{"formula": "Sr2FeO4", "sg": "I4/mmm", "xc": "DFT (r2SCAN)", "theoretical density [g/cm3]": 5.37, "signed distance to the hull of all other phases (positive above) [meV per atom]": -22, "electronic DOS g(EF) [per eV per atom]": 0.11}
{"formula": "NiK2P2", "sg": "Cmcm", "xc": "hybrid DFT (HSE06)", "magnetic moment [μB per atom]": 0.00}
{"formula": "BiAgOS", "sg": "P4/nmm", "xc": "r2SCAN+rVV10", "shear modulus G [GPa]": 38, "Young's modulus E [GPa]": 101}
{"formula": "manganese monoboride", "sg": "Cmcm", "xc": "G0W0 from PBEsol", "excited-electron lifetime at 2 eV from one-shot GW on top of PBEsol [fs]": 3.3, "electron λ_inel (2 eV, G₀W₀ on PBEsol) [nm]": 1.0, "electron λ_inel (5 eV, G₀W₀ on PBEsol) [nm]": 0.5, "quasihole lifetime at 2 eV from one-shot GW on top of PBEsol [fs]": 3.5, "hole λ_inel (2 eV, G₀W₀ on PBEsol) [nm]": 0.9, "ratio of majority-spin to minority-spin electron inelastic mean free paths at 2 eV (G0W0 on PBEsol)": 3.8}
{"formula": "V3NaO7", "sg": "Pmmn", "xc": "hybrid DFT (HSE06)", "calculated band gap [eV]": 2.37}
{"formula": "ScKGe2O6", "sg": "C2/c", "xc": "hybrid DFT (HSE06)", "calculated band gap [eV]": 5.61}
{"formula": "Au2SrSb2(100) slab", "sg": "P2_1/m", "xc": "r2SCAN+rVV10", "remark": "perhaps lowered by a distortion", "surface formation energy [J m⁻²]": 0.64}
{"formula": "CuVTi(100) slab", "sg": "P4/nmm", "xc": "DFT (r2SCAN)", "surface formation energy [J m⁻²]": 2.20}
{"formula": "ZrCa2O4", "sg": "Pbam", "xc": "DD-RSH-CAM with spin-orbit coupling", "calculated band gap [eV]": 6.95}
{"formula": "Li2PdH2", "sg": "I4/mmm", "xc": "DFT (r2SCAN)", "E_f [eV/atom]": -0.47}
{"formula": "IrN2", "sg": "P21/c", "case": "(101) surface", "xc": "DFT (r2SCAN)", "surface formation energy [J m⁻²]": 2.13}
{"formula": "Cd2HgMgTe4", "sg": "I-42m", "xc": "strained cells' stresses (r2SCAN+rVV10)", "P-wave modulus M as provided to AMSET [GPa]": 59}